First-principles data

We ran HSE06 on PbLaBiO6 [P312] and found that its calculated E_g^dir is 3.19 eV.
We ran HSE06 on LaAgTe2 [P-421m] and found that its calculated E_g^dir is 1.64 eV.